formula & space group & system & theory & remark & result \\
\hline
Mg5SnS4Te2 & P3m1 & - & MS0 & - & average volume per atom 28 A^3/atom \\
Co2FePtNi2 & P4mm & - & MACE-MPA-0 (machine-learned potential) & - & VRH shear modulus G 100.1 GPa; VRH-averaged elastic modulus E 257.6 GPa; single-crystal elastic constant C11 356.5 GPa; single-crystal elastic constant C12 80.32 GPa; single-crystal elastic constant C13 164.2 GPa; single-crystal elastic constant C33 284.0 GPa \\
CoNi2Si6 & I4/mmm & - & MS2 & doubtful: it includes the strain energy of another functional's geometry & E_f -0.3 eV per atom \\
Ba2Cu2AsSbF2 & P4mm & - & PET-MAD-S 1.6 (machine-learned potential) & doubtful: it relaxed to a cell whose proportions differ from the given one's by over 8% & lowest optical-branch frequency at the BZ center (negative for an imaginary mode) -28.90 cm⁻¹ \\
Sr2AgPd3Al4 & P-4m2 & - & PET-OMAD-S (machine-learned potential) & - & single-crystal elastic constant C44 26.08 GPa; ν_H 0.385; longitudinal sound speed in the polycrystalline material 4.209 km/s; polycrystalline transverse sound velocity 1.820 km/s; Debye characteristic temperature from elastic data 225.5 K \\
Fe13Ge3 & Pm-3m & - & PBEsol+DMFT & - & largest persistent d-electron local moment in the paramagnet 2.311 μB; max. d-shell μ_inst 2.574 μB \\
HfVO4 & C2/m & under biaxial strain of +0.8% in the (001) plane & mBEEF & - & highest spin moment of any atom 1.071 μB \\
ThCuPO & P4/nmm & under biaxial strain of +2% in the (110) plane & DFT-r2SCAN & - & calculated band gap 0.0 eV \\
FeTe & P63/mmc & - & rSCAN & - & total magnetic moment per atom 1.4 μB per atom \\
UCd2P2O10 & C2/m & - & DFT-r2SCAN & - & compression modulus 75 GPa \\
WCrSi4C6 & P3m1 & - & SevenNet-l3i5 (machine-learned potential) & - & average volume per atom 11 A^3/atom \\
γ′-TiCo3 & - & +2.4% [111] uniaxial strain & PBEsol+SOC & - & calculated band gap 0.0 eV \\
Mn3Co4Ge & P4/mmm & - & DFT-r2SCAN & - & cell parameter a 5.673 Å; lattice constant c 2.882 Å; volumetric mass density 8.472 g/cm³; mean nearest-neighbour distance 2.461 Å \\
Ti2InAl & P4/mmm & -1.6% biaxial strain in the (100) plane & DFT-PBEsol & - & average volume per atom 17 A^3/atom \\
FePd2Al3 & P4/mmm & - & MACE-MPA-0 (machine-learned potential) & without LO-TO splitting & highest optical phonon frequency at Γ 334 cm⁻¹ \\
Cu2SnO4 & C2/m & - & DFT-r2SCAN & - & E_f -1.1 eV per atom \\
Pt2Ti2MoWS12 & C2 & - & PBEsol+DMFT & - & largest persistent d-electron local moment in the paramagnet 1.424 μB; max. d-shell μ_inst 2.147 μB \\
Mg4PdPt2 & R-3m & - & HISS & - & compression modulus 92 GPa \\
SrCaIn2Al2Te8 & P422 & - & DFT-r2SCAN & - & volumetric mass density 4.874 g/cm³; mean nearest-neighbour distance 2.787 Å; cell parameter a 8.319 Å; lattice constant c 7.051 Å; average Ca-site bond length (8 nearest neighbors) 3.429 Å \\
Hf2AuAl & I4/mmm & - & DFT-r2SCAN & - & Debye characteristic temperature from elastic data 231.4 K \\
TlMgSbBr6 & P312 & - & GLLB-SC & - & effective mass of electrons 1.26 m0 \\
TiPtSe4 & P2/m & - & vdW-DF-C09 & - & calculated band gap 0.0 eV \\
Mg2SnSe4 & Fd-3m & under biaxial strain of +0.8% in the (001) plane & DFT-HSE06 & - & calculated smallest valence-to-conduction band gap at the same k-point 0.478 eV; energy difference ΔE with respect to the unstrained lattice 0.680 meV/atom; average of the two in-plane principal stresses (tension taken as positive) 0.577 GPa \\
Ba3O & Cmme & - & DFT-PBEsol & - & average volume per atom 51 A^3/atom \\